Simulation summary

We ran r2SCAN+SOC on CuRh2Ti (P4/mmm) and found that its average volume per atom is 13 Å³ per atom.
We ran r2SCAN on Al2PdHf (P4/mmm) and found that its average volume per atom is 16 Å³ per atom.
We ran PBEsol on Sr3SSe2 (Immm) and found that its average volume per atom is 29 Å³ per atom.
We ran mBEEF on CuRh2Mo (Pmmm) and found that its average volume per atom is 13 Å³ per atom.